Crystal  Space group  System  Method  Remark  Substitution energy [eV]
AgNCO  P21/m  selenium-on-silver substitution, substituted fraction x = 1/8  vdW-DF-cx  doubtful: it includes the strain energy of another functional's geometry  1.5